First-principles data

α-cristobalite SiO2(101) with 4.9 single silanols per nm², loss peak (mostly the O-H stretch of OH bonded to Si) in the infrared difference spectrum (after less before, reacting groups only, field normal to the surface, 20 cm-1 line width) of the step O-SiMe3* + SiH2Cl2 → O-SiH2Cl* + SiMe3Cl (earlier: SiMe3(NMe2) binds at O-H and loses NMe2 as HNMe2), 1.6 nm² cell by r2SCAN+rVV10 (remark: such values missed their lab check in r2SCAN+rVV10; the product may have lower forms) -> harm. freq. 3783 1/cm